Calculated properties

With vdW-DF2, we obtain for Ta3NbSe8 (#160) (remark: doubtful: it includes the strain energy of another functional's geometry) a mixing enthalpy with respect to R3m TaSe2 and R3m NbSe2 of -7.240 meV per atom.